Simulation summary

| crystal | space group | theory | result |
|---|---|---|---|
| NiCrF6 | Fm-3m | r²SCAN | density 3.42 g/cm^3; decomposition energy (negative if stable) 40 meV atom⁻¹; cohesive energy 4.21 eV/atom |
| TlSb | No. 221 | LDA | calculated E_gap 0.0 eV |